DFT results

Within rev-vdW-DF2, BH<sub>2</sub>N(CH<sub>3</sub>)<sub>2</sub> on Mo(110) is found to have a zero-point energy change on adsorption of -0.01 eV, a net Bader charge on the adsorbate of -0.61 e, a work function change on adsorption (one adsorbate per 1.12 nm²) of -0.72 eV and a highest harmonic wavenumber of the adsorbate of 3001 cm-1.
Within rev-vdW-DF2, HCHO on Ru(10-11) is found to have a zero-point energy change on adsorption of 0.03 eV, a net Bader charge on the adsorbate of -0.68 e, a work function change on adsorption (one adsorbate per 0.93 nm²) of -0.24 eV and a highest harmonic wavenumber of the adsorbate of 2862 cm-1.
Within rev-vdW-DF2, SiH<sub>3</sub>Br on Si-terminated C54-TiSi<sub>2</sub>(111) (remark: a pose with a barely broken bond is lower; some starts fell apart, so it may be short-lived) is found to have a zero-point energy change on adsorption of 0.02 eV, a net Bader charge on the adsorbate of -0.03 e, a work function change on adsorption (one adsorbate per 1.36 nm²) of -0.10 eV and a highest harmonic wavenumber of the adsorbate of 2188 cm-1.